Y3LuCo4 [Cm] (at 7.5 GPa) was studied in HSEsol (remark: doubtful: it relaxed to a cell whose proportions differ from the given one's by over 8%), where its DOS within ~0.2 eV of EF equals 0.381 states/eV per atom.
Within PBEsol, tetragonal MoO2 is found to have a DOS within ~0.2 eV of EF of 0.546 states/eV per atom, a spin polarization near the Fermi level of 36.64 % and a maximum local spin moment of 1.197 μB.
Ag2GaBSe4 [I-4] was studied in optB88-vdW (remark: doubtful: it includes the strain energy of another functional's geometry), where its formation energy from the elements equals -0.23 eV atom⁻¹.
Within BLYP, IrAgTe4 [P2/m] (at 1 GPa) is found to have a volume of 29.6 A^3/atom.
La2AgMg [Amm2] (cell parameters taken from Sr2AgMg) was studied in PBEsol, where its lowest zone-center optical phonon frequency (negative if imaginary) equals 46.84 cm-1.
Within HSE06, SrNiCl6 [R-3m] (remark: doubtful: it relaxed to a cell whose proportions differ from the given one's by over 8%) is found to have a formation energy from the elements of -1.23 eV atom⁻¹.
Within LDA, Au2NiGa [P4/mmm] is found to have a DOS within ~0.2 eV of EF of 0.481 states/eV per atom and a Fermi-surface average of vF of 5.015 10⁵ m/s.
Within r2SCAN, Ni2AgZn [P4/mmm] is found to have a D_calc of 9.552 g/cm^3, an average distance from each atom to its closest neighbor of 2.495 Å, an a-axis length of 2.838 Å, a unit-cell parameter c of 6.273 Å and a mean distance d_avg of the 13 nearest atoms from the Ni site of 2.656 Å.
Within PBEsol, NbW7 [P4/mmm] is found to have a bulk resistivity at room temperature of 5.3 micro-ohm cm.
Within PBEsol, SrGaSn3 [I4mm] is found to have a formation energy from the elements of -0.32 eV atom⁻¹.
Within r2SCAN, FeCo2AlC [P4/mmm] ((100)-plane biaxial strain: +1%) is found to have a volume of 10.7 A^3/atom.
MnSn [P2_13] was studied in PBEsol, where its lowest zone-center optical phonon frequency (negative if imaginary) equals 99.35 cm-1.
Mg2HgZnTe4 [Pmm2] ((100)-plane biaxial strain: +1.6%) was studied in WC, where its computed energy gap equals 0.73 eV.
Sc3In2YN6 [P2/m] was studied in PET-OMAD-S (machine-learned potential), where its B0 equals 184 GPa.
Within rVV10, Ca2AsPS6 [R3] is found to have a B0 of 26 GPa.
Mo3WN2 [Pmm2] (+2% uniaxial strain along [001], other dimensions held) was studied in r2SCAN+SOC, where its DOS within ~0.2 eV of EF equals 0.373 states/eV per atom, its strain-induced change in total energy equals 8.521 meV per atom and its tension-positive uniaxial stress equals 11.02 GPa.
Within r2SCAN, W2AlNi [Pmm2] is found to have a volume of 14.3 A^3/atom.
YRhH6 [R-3m] was studied in SevenNet-0 (machine-learned potential), where its lowest zone-center optical phonon frequency (negative if imaginary) equals -79.95 cm-1.
PdMn7 [Fm-3m] (-2% biaxial strain in the (001) plane) was studied in HISS (remark: doubtful: the cells may be in different spin or electronic states, so their differences needn't come from the stated change), where its net magnetization equals 2.32 μ_B/atom.
SrCaNI [P6_3mc] was studied in PBEsol, where its lowest zone-center optical phonon frequency (negative if imaginary) equals 49.18 cm-1, its orientationally averaged electronic relative permittivity εr,∞ equals 5.822, its mean phonon thermal conductivity κph at a temperature of 300 K equals 2.767 W m-1 K-1, its basal-plane (⊥ c) lattice thermal conductivity at room temperature equals 3.152 W m-1 K-1, its κL along the c axis at room temperature equals 1.998 W m-1 K-1 and its average lattice thermal conductivity of the isotopically pure crystal at room temperature equals 2.772 W m-1 K-1.
NaYOsH6 [F-43m] (at 12 GPa) was studied in TASK, where its computed minimum direct energy gap equals 3.938 eV.
SrMgIn2Al [I-4m2] was studied in PBEsol, where its volume equals 25.6 A^3/atom.
Within PBEsol, Ca2Al3GaTe8 [Pm] is found to have a conduction-band effective mass of 0.28 mₑ.
Within HSE06, Re2S2SeTe [P3m1] is found to have a computed energy gap of 0.00 eV.
Within rVV10, Ge5SnS5Te [P3m1] (-3.6% biaxial strain in the (0001) plane, other dimensions held) is found to have a strain-induced change in total energy of 18.05 meV per atom and an avg. in-plane stress (+ = tension) of -2.716 GPa.
Within r2SCAN+D3(BJ), SrH2SeS [P3m1] is found to have a volume of 22.9 A^3/atom.
PdCuAsO [P4/nmm] was studied in PBEsol, where its volume equals 16.2 A^3/atom.
SrCaMo2O8 [I-4] was studied in PBEsol, where its volume equals 13.6 A^3/atom.
Within PBEsol, LaPdZnGe2 [I-4m2] ((110)-plane biaxial strain: +1%) is found to have a DOS within ~0.2 eV of EF of 0.250 states/eV per atom, a strain-induced change in total energy of 1.971 meV per atom and an avg. in-plane stress (+ = tension) of 1.681 GPa.
NiTaP2 [P6_3/mmc] was studied in HSE06, where its computed energy gap equals 0.00 eV.
Cs2ZrCl6 [P-3m1] was studied in r2SCAN+D3(BJ)+SOC (remark: doubtful), where its directionally averaged hole effective mass (harmonic mean) equals 2.611 mₑ.
Cu2GaBTe4 [I-4] (-1% strain applied along the [100] axis) was studied in rev-vdW-DF2, where its volume equals 25.3 A^3/atom.